Computed values

[PBEsol] Co₆NiPd (space group Pmm2): volume = 11 Å³ per atom
[mBJ] Cs6BiSbSe6 (space group R3m) (remark: doubtful): hole mass (harmonic mean over directions) = 3.127 m_e
[HSE06+D3(BJ)] C₃H₁₂AlN (space group R3m), on the lattice of C3H12GaN: electron effective mass = 1.59 electron masses
[HLE17] MgCdCu4P4 (space group C2/m): density of states within about 0.2 eV of the Fermi level = 0.514 states/eV per atom